orthorhombic Sr4RhTaO8 [Cmmm, orthorhombic], native O interstitial (O(i)), in the growth that favours it most
functional: r2SCAN with HSE06 band edges
remark: further charges may be stable
formation energy with Fermi level in mid gap: 1.23 eV

Ag4HgGe2S7 [Cc], Sb on Ge's site, site 4a at 0.14 0.18 0.71, in the growth that favours it most
functional: r2SCAN with HSE06 band edges
formation energy with Fermi level in mid gap: 0.60 eV

orthorhombic InSbS3 [Pnma, orthorhombic], In antisite on the Sb site (In(Sb)), in the growth that favours it most
functional: r2SCAN+rVV10 with HSE06 band edges
formation energy with Fermi level in mid gap: 0.72 eV

monoclinic CaTa2O(P4O13)(P2O7) [C2/m, monoclinic], interstitial H atom (H(i)), in the growth that favours it most
functional: r2SCAN with HSE06 band edges
remark: further charges may be stable
formation energy with Fermi level in mid gap: -0.39 eV

tetragonal LiTlS [P4/nmm, tetragonal], Mg replacing Li (Mg(Li)), in the growth that favours it most
functional: r2SCAN+rVV10 with HSE06 band edges
formation energy with Fermi level in mid gap: -0.12 eV

Ga2O3 [Pbcn], O vacancy, site 4c at 0 0.95 0.25, in the growth that favours it most
functional: r2SCAN with HSE06 band edges
formation energy with Fermi level in mid gap: -0.88 eV

monoclinic BaSi(PO4)2 [C2/m, monoclinic], native O interstitial (O(i)), in the growth that favours it most
functional: r2SCAN with HSE06 band edges
remark: further charges may be stable
formation energy with Fermi level in mid gap: 2.59 eV

hexagonal Al5C3N [P6_3/mmc, hexagonal], Mg replacing Al (Mg(Al)), site 4f at 1/3 2/3 0.05, in the growth that favours it most
functional: r2SCAN with HSE06 band edges
formation energy with Fermi level in mid gap: 0.34 eV